Simulation summary

At the optB88-vdW//rev-vdW-DF2 level, the step CH3CH2OH* → CH3CHOH* + H* on DMBD-precovered Ru(0001) (1.3 DMBD/nm²) (1.59 nm² cell, dmbd: 2,3-dimethylbutadiene) (remark: not checked against measurements) shows a reaction energy with each species adsorbed separately of 0.01 eV. According to rev-vdW-DF2//r2SCAN+rVV10, the etch step (*Ge)GeCl3 + *Si-Cl → *Ge-*Si + GeCl4(g), where the two that stay were already bonded before the step (GeCl4 leaving, with a neighbour's Cl; once the site has reacted with 2 HCl) on (2×1)-reconstructed Si0.5Ge0.5(100) surface with each dimer atom terminated by one chlorine atom (at the Ge that starts bonded to Cl at 2.15, Cl at 2.15, Cl at 2.16 and Ge at 2.49 Å, whose 2.49 Å bond breaks, 1.22 nm² cell) (remark: r2SCAN+rVV10 missed its lab check on desorption; includes the strain of a crowded layer; may include the relief of strain in an etched pit; one random arrangement of the alloy) has a reaction energy E_rxn with the separated products as the final state of 1.75 eV. At the rev-vdW-DF2 level, the reaction Zr(MeCp)(CH3)* → Zr(MeCp)* + CH3* on Si-terminated ZrSi2(021) (axes c < a < b) (remark: this method puts whole depositions too far uphill) shows a reaction energy with each species adsorbed separately of -1.12 eV. At the HSE06-D3(BJ)//r2SCAN+rVV10 level, the ligand transfer F* + Al(C2H5)3 → C2H5* + AlF(C2H5)2, which hands C2H5 to a top Al atom (originally bonded to 3 O and 3 F) on fluorinated α-Al2O3(0001) with 15.3 F/nm² (1.37 nm² cell) (remark: not checked against measurements; a surface atom is also pulled from its site; the product has a lower form) shows a reaction energy from the separated reactants to the separated products of 2.06 eV and an E_des(product) of 1.89 eV.